khatyrkite (Al2Cu), (101) surface, thickness t = 9.4 Å
functional: DFT (r2SCAN)
density of states within about 0.2 eV of the Fermi level: 0.372 states/eV per atom

HfZn2Zr in P4/mmm, neutral C at an interstitial site (C_i), 32-atom cell, μ_i = μ_i(pure element)
functional: SevenNet-0+D3(BJ) (machine-learned potential)
formation energy: 0.36 eV

CdZn3STe3 in Pmm2, Se substituting for Te (next to 2 Cd and 2 Zn), 1 in 12
functional: LC-ωPBE
calculated widest gap near the Fermi level: 6.095 eV
calculated gap between filled and empty levels: 6.095 eV

BiN9 in P-1, neutral N vacancy (V_N) (site 9 of 9), simulation box of 40 atoms
functional: r2SCAN+D3(BJ)
net spin moment of the cell: 1 μB
largest spin moment on one atom: 0.179 μB

CuPt2Sc4Zn, slab model of the (11-20) surface, ≈9-Å-thick layer, film plane {110} in the underlying cubic frame, outermost Cu exchanged for Fe
functional: hybrid DFT (HSE06)
density of states within about 0.2 eV of the Fermi level: 0.639 states/eV per atom

Bi2CaRh in P4/nmm
functional: DFT (r2SCAN)
lattice constant a: 4.556 Å
lattice constant c: 9.896 Å
density: 9.068 g/cm³
mean distance to the nearest neighbour: 2.990 Å
shortest distance between two atoms: 2.725 Å

AuCoS2 in P63/mmc, Rh substituting for Co (Rh_Co), 1 of 8 replaced
functional: DD-RSH-CAM
calculated widest gap near the Fermi level: 1.641 eV
calculated gap between filled and empty levels: 1.641 eV

Cl4LiTl in C2/m
functional: rVV10
remark: without LO-TO splitting
highest zone-center phonon frequency: 289 cm⁻¹

MgN4Zr3 in I4/mmm, P substituting for N (P_N) (next to 2 Mg and 4 Zr), 1 of 20 replaced
functional: PET-OMAD-S (machine-learned potential)
substitution energy: 3.23 eV

ClI7Rb4 in Amm2
functional: hybrid DFT (HSE06)
mean distance from I to its nearest neighbour: 3.053 Å

AlNiRu2SiTi in I4mm
functional: PET-OMat-S (machine-learned potential)
bulk modulus: 202 GPa

wolframite-type scandium orthotantalate in P2/c, Pt substituting for Sc (Pt_Sc), 25% Pt-doped
functional: DFT (r2SCAN)
net spin moment of the cell: 1 μB
largest spin moment on one atom: 0.566 μB

Y2C in P-3m1
functional: r2SCAN+SOC
density of states within about 0.2 eV of the Fermi level: 0.861 states/eV per atom
mean Fermi velocity: 2.245 10⁵ m/s

CoPdY4 (001) surface in C2/c, thickness t = 10.2 Å
functional: hybrid DFT (HSE06)
remark: doubtful: it includes the strain energy of another functional's geometry
surface energy: 1.07 J/m²

Ga3AlN2Sb2 in P1, neutral N vacancy (site 2 of 4), 32-atom cell, from the pure elements
functional: hybrid DFT (HSE06)
remark: doubtful: it includes the strain energy of another functional's geometry
formation energy: 1.56 eV

Sr2ZnO2I2 in I4/mmm
functional: HISS+SOC
calculated smallest direct gap: 4.260 eV
hole mass (harmonic mean over directions): 0.682 m_e

AgF6V (100) surface in C2/m, thickness t = 3.9 Å
functional: MS1
electron affinity: 6.28 eV

Au5Cu4 in I4/mmm, (001) surface, 3.6 Å film
functional: EAM (force field)
surface energy: 1.33 J/m²

O8SiW3 in Immm
functional: DFT (PBEsol)
formation energy: -2.11 eV per atom

SiAsS in P-1, sheet, 4 layers
functional: rev-vdW-DF2
ionization potential: 5.49 eV

CoFe6 in I4/mmm
functional: DFT (r2SCAN)
net magnetic moment: 2.53 μB per atom

Ga2LaPdSi (010) surface in Imm2, thickness t = 12.6 Å
functional: r2SCAN+SOC
work function: 3.83 eV

InSn in Pmmn, Zn substituting for In (Zn_In), 25% Zn-doped
functional: DFT (PBEsol)
mean distance from the doped site to its 12 nearest neighbours: 3.244 Å
change in volume per atom: -4.779 %

AgMg6Pt2 in P-3m1
functional: hybrid DFT (HSE06)
density of states within about 0.2 eV of the Fermi level: 0.305 states/eV per atom

In3Zn3Zr2 in Pmmm, Mo substituting for Zr (Mo_Zr), 1 of 8 replaced
functional: r2SCAN+SOC
remark: doubtful: it includes the strain energy of another functional's geometry
substitution energy: 2.27 eV

Pt3Rb2Se4 in Fmmm, Cl substituting for Se (Cl_Se), 6.25% Cl-doped
functional: hybrid DFT (HSE06)
calculated widest gap near the Fermi level: 1.123 eV
calculated gap between filled and empty levels: 0.000 eV

CrO8RbS2 in P-3, H substituting for O (H_O) (4-fold site), 1 of 24 replaced
functional: DFT (r2SCAN)
net spin moment of the cell: 10 μB
largest spin moment on one atom: 2.842 μB

Ge7Si3 in I-4m2, In substituting for Ge (In_Ge) (site 3 of 4), 1 of 21 replaced
functional: optB88-vdW
remark: doubtful: it includes the strain energy of another functional's geometry
substitution energy: 0.86 eV

CaNb6Sn6 in P6/mmm, Pb substituting for Sn (site 2 of 3), 1 in 18
functional: r2SCAN+rVV10
substitution energy: 0.52 eV

Cu2SnTe3 in Cm, Se substituting for Te (Se_Te) (next to 3 Cu and 1 Sn), 1 of 15 replaced
functional: mBEEF
remark: doubtful: it includes the strain energy of another functional's geometry
substitution energy: -0.05 eV

As4In7N2P in Imm2
functional: SevenNet-0 (machine-learned potential)
shear modulus (Hill average): 15.75 GPa
Young's modulus (Hill average): 43.21 GPa
Poisson's ratio (Hill average): 0.372
Vickers hardness (empirical estimate): 2.378 GPa

HgMgS4Zn2 in Cm
functional: DFT (PBEsol)
volume: 21.4 Å³ per atom